Computed values

- NiFeF₅ (C2/m, No. 12): DFT (r2SCAN) density 4.21 g/cm³, cohesive energy 4.36 eV/atom
- Ac₂MnFeO₆ (P1̄, No. 2): r2SCAN+U density 8.80 g/cm³, energy above competing phases 43 meV/atom
- ScNi (Pnma, No. 62): DFT (PBE) density 5.18 g/cm³, energy above competing phases 11 meV/atom, cohesive energy 4.94 eV/atom, states at Fermi level 0.76 per eV per atom
- ThO₂ (P4₂/mnm, No. 136): DFT (r2SCAN) density 8.45 g/cm³, cohesive energy 7.84 eV/atom [experiment: ThO2 (Fm-3m): cohesive energy = 8.022 eV per atom (heats of formation); ThO2 (thorianite, Fm-3m): density = 9.7 g/cm³ (mineral, specific gravity)]
- Cs₆Te₂S (P3̄m1, No. 164): DFT (PBE) density 3.58 g/cm³, energy above competing phases 13 meV/atom, cohesive energy 2.38 eV/atom
- CsW₄O₁₂ (F4̄3m, No. 216): DFT (PBEsol) density 6.46 g/cm³, states at Fermi level 0.68 per eV per atom
- CdFeF₄ (P2/c, No. 13): r2SCAN+U density 5.40 g/cm³, energy above competing phases 27 meV/atom
- GdMgAl₄ (F4̄3m, No. 216): DFT (r2SCAN) density 4.09 g/cm³, energy above competing phases 51 meV/atom, cohesive energy 3.61 eV/atom, states at Fermi level 0.57 per eV per atom
- Cs2NaP7 (Cm): DFT (r2SCAN) density 2.80 g/cm³, energy above competing phases 36 meV/atom, cohesive energy 3.10 eV/atom
- YFe₂H₄ (I4₁/a, No. 88): DFT (r2SCAN) density 5.47 g/cm³, energy above competing phases 203 meV/atom, cohesive energy 3.47 eV/atom, states at Fermi level 0.26 per eV per atom
- CaYCo₁₀ (P6/mmm, No. 191): DFT (r2SCAN) density 7.13 g/cm³, energy above competing phases 57 meV/atom, cohesive energy 4.45 eV/atom, states at Fermi level 0.89 per eV per atom
- KCrVO₆ (P1̄, No. 2): r2SCAN+rVV10 density 3.23 g/cm³, energy above competing phases 42 meV/atom, cohesive energy 5.15 eV/atom
- Nb₃C₂N (P6₃/mcm, No. 193): DFT (r2SCAN) density 7.97 g/cm³, energy above competing phases 67 meV/atom, cohesive energy 7.36 eV/atom, states at Fermi level 0.48 per eV per atom
- K₂PdRhF₆ (I4/m, No. 87): DFT (r2SCAN) density 4.41 g/cm³, energy above competing phases 78 meV/atom, cohesive energy 3.79 eV/atom
- Ba4Mg2O3N2 (P-3m1): DFT (r2SCAN) density 5.42 g/cm³, cohesive energy 4.52 eV/atom
- MgPd₄P₂ (Cmmm, No. 65): r2SCAN+rVV10 density 7.94 g/cm³, energy above competing phases 37 meV/atom, cohesive energy 4.39 eV/atom, states at Fermi level 0.32 per eV per atom
- FeGaF₆ (Imma, No. 74): PBE+U density 2.87 g/cm³
- Ba₃HfSn₂O₉ (P3̄m1, No. 164): DFT (r2SCAN) density 7.55 g/cm³, energy above competing phases -2 meV/atom, cohesive energy 5.85 eV/atom
- SrAu₂GeSe₄ (I222, No. 23): r2SCAN+rVV10 density 6.84 g/cm³, cohesive energy 3.76 eV/atom
- CO (P213): r2SCAN+rVV10 density 1.16 g/cm³, cohesive energy 5.63 eV/atom [experiment: density = 1.05 g/cm³ (solid, corrected to 0 K)]
- β-RuP4 (P-1): DFT (PBE) density 4.73 g/cm³, energy above competing phases -35 meV/atom, cohesive energy 4.61 eV/atom [experiment: density = 4.84 g/cm³ (h (triclinic), 298 K, X-ray density)]
- BiTh2O5I (P4/nmm): r2SCAN+rVV10 density 9.09 g/cm³, cohesive energy 6.62 eV/atom
- BeP₂O₄F₄ (I2₁3, No. 199): r2SCAN+rVV10 density 1.80 g/cm³, energy above competing phases -11 meV/atom, cohesive energy 5.11 eV/atom
- MnNi6Al (P4/mmm): DFT (PBEsol) density 8.34 g/cm³, states at Fermi level 0.95 per eV per atom